HSE06 predicts that a Ga vacancy near the interface of Al2O3 on GaN(0001) (1.6 Å into the GaN from interface 2, the N face, (000-1), of GaN against Al2O3, at a site bonded to 4 N) (remark: one site in one model; this method missed its lab check) has an isotropic 14N hyperfine splitting constant of the atom bearing the most spin density, in the 0 charge state of 10.8 MHz. HSE06 gives an O vacancy with added N near the interface of amorphous HfO2 on amorphous InGa3Zn2O8 (0.1 Å into the amorphous HfO2 from interface 2) (remark: one site in one model; this method missed its lab check) an isotropic 14N hyperfine splitting constant of the atom bearing the most spin density, in the 0 charge state of 24.6 MHz. HSE06 gives an O vacancy decorated with NH near the interface of amorphous HfO₂ on amorphous In₂O₃ (2.4 Å into the amorphous In2O3 from interface 1) (remark: one site in one model; the passivant doesn't stay bonded at the defect; this method missed its lab check) an isotropic 14N hyperfine splitting constant of the atom bearing the most spin density, in the +4 charge state of 19.5 MHz. HSE06 gives missing O atom with N added, near the boundary of amorphous Al₂O₃ on amorphous InGaZnO₄ (1.6 Å into the amorphous InGaZnO4 from interface 2) (remark: one site in one model; this method missed its lab check) an isotropic 14N hyperfine splitting constant of the atom bearing the most spin density, in the 0 charge state of 27.0 MHz. HSE06 predicts that an O vacancy with added NH near the interface of amorphous Al2O3 on amorphous InGa3Zn2O8 (0.3 Å into the amorphous InGa3Zn2O8 from interface 1) (remark: one site in one model; the passivant doesn't stay bonded at the defect; this method missed its lab check) has an isotropic 14N hyperfine splitting constant of the atom bearing the most spin density, in the +1 charge state of 28.5 MHz. HSE06 predicts that an O vacancy with 2 N in place of 2 O beside it near the interface of amorphous SiO2 on amorphous InGaZnO4 (model 2) (2.3 Å into the amorphous InGaZnO4 from interface 1) (remark: one site in one model; the defect moves or rebonds away from this site; this method missed its lab check) has an isotropic 14N hyperfine splitting constant of the atom bearing the most spin density, in the +1 charge state of 28.8 MHz. HSE06 predicts that an O vacancy with added N near the interface of amorphous Al2O3 on bixbyite In2O3(001) (1.2 Å into the amorphous Al2O3 from interface 1) (remark: one site in one model; this method missed its lab check) has an isotropic 14N hyperfine splitting constant of the atom bearing the most spin density, in the 0 charge state of 22.0 MHz. HSE06 predicts that N replacing O, plus added H, near the interface of an amorphous HfO₂ layer on amorphous InGaZn₄O₇ (0.5 Å into the amorphous InGaZn4O7 from interface 1) (remark: one site in one model; the passivant doesn't stay bonded at the defect; its depth differs with its charge; this method missed its lab check) has an isotropic 14N hyperfine splitting constant of the atom bearing the most spin density, in the +3 charge state of 37.0 MHz.